Computed values

Crystal; Space group; Case; Functional; E_f [eV]
Ca2CuZn2P3; No. 194; neutral point defect V_Zn, Zn-rich limit; r²SCAN; 0.8
Ba2Zn4GaSi3; No. 115; neutral point defect V_Ba, Ba-rich limit; r²SCAN; 3.7
TiW; No. 38; neutral point defect V_W, W-rich growth, Wyckoff site 2b at x = 0.5, y = 0, z = 0.74; r²SCAN; 3.1
Y2OS2; No. 14; neutral point defect V_O, O-rich limit; r²SCAN; 6.8
gadolinium aluminum garnet (Gd3Al5O12); -; neutral point defect V_Gd, Gd-rich limit; r²SCAN; 14.6
MgNiAl4; Pmma; neutral Ni vacancy, Ni-rich; r²SCAN; 2.1
La21Mn8C12Bi7; No. 225; neutral point defect V_Mn, Mn-rich limit; r²SCAN; 2.2
ordered Ga0.2Al0.8Sb; No. 44; neutral point defect V_Al, Wyck. 4d, frac. coords [0, 0.4, 0.0], Al-rich regime; r2SCAN+rVV10; 3.0
Ca6GaN5; P63/mcm; neutral Ga vacancy, Ga-rich; r²SCAN; 4.4
LaCrTeO6; P-31c; neutral Cr vacancy, Cr-rich; r2SCAN+U; 8.7
orthorhombic LaScO3; -; neutral point defect V_La, La-rich limit; r²SCAN; 13.0
PdBi; No. 194; neutral point defect V_Bi, Bi-rich limit; r²SCAN; 1.9
Nd2GeO5; No. 14; neutral point defect V_O, lattice site 4e, (x, y, z) = (0.39, 0.71, 0.52), at the O-rich chemical potential; r²SCAN; 3.4
MnS2; No. 58; neutral point defect V_Mn, Mn-rich limit; r²SCAN; 3.0
Mg4P6N12S; I-43m; neutral P vacancy, P-rich; r²SCAN; 8.9
PbSb2O6-type CaSb2O6; No. 162; neutral point defect V_Ca, Ca-rich limit; r²SCAN; 13.1
PrNi4B; No. 191; neutral point defect V_Pr, Pr-rich growth, Wyckoff site 1b at x = 0, y = 0, z = 0.5; r²SCAN; 2.7
SrNi4O8; No. 166; neutral point defect V_O, O-rich growth conditions, 6c site at fractional coordinates (0, 0, 0.22); r2SCAN+U; 1.0
pre-perovskite PbTiO3; No. 87; neutral point defect V_Ti, Ti-rich limit; r²SCAN; 11.5
ordered In0.5Ga0.5N; No. 122; neutral point defect V_In, In-rich limit; r²SCAN; 6.1
Bi4Si3O12; I-43d; neutral O vacancy, O-rich; r²SCAN; 5.0
Cu3Au-type ZrIr3; -; neutral point defect V_Ir, Ir-rich limit; r²SCAN; 2.9
MgNb2S4; No. 58; neutral point defect V_Mg, Mg-rich limit; r²SCAN; 1.2
LaCr2Al20; Fd-3m; neutral Cr vacancy, Cr-rich; r²SCAN; 1.3
ErNiC2; No. 38; neutral point defect V_Ni, Ni-rich limit; r²SCAN; 1.9
A15 Mo3Al; Pm-3n; neutral Mo vacancy, Mo-rich; r²SCAN; 3.5
WC-type NbN; No. 187; neutral point defect V_N, N-rich limit; r²SCAN; 4.7
Cr4Al11; P-1; neutral Al vacancy, site 2i at 0.06 0.8 0.33, Al-rich; r²SCAN; 1.4
monoclinic MnSb2S4; -; neutral point defect V_Sb, Wyckoff position 4i (0.35, 0, 0.13), Sb-rich limit; r2SCAN+rVV10; 1.6
MnPt; P4/mmm; neutral Mn vacancy, Mn-rich; r²SCAN; 2.1
GaGeTe; No. 166; neutral point defect V_Ga, Ga-rich limit; r2SCAN+rVV10; 1.8
ordered Cd0.5Zn0.5Se; No. 115; neutral point defect V_Cd, Cd-rich limit; r2SCAN+rVV10; 3.5